Computed values

Crystal; Space group; Case; Method; Remark; r2SCAN activation energy for H₂S dissociation from the gas phase [eV]
MgPd₅Te; P4/mmm; (001) slab; r²SCAN; on (001), with the saddle 0.13 eV below the gas; 0.00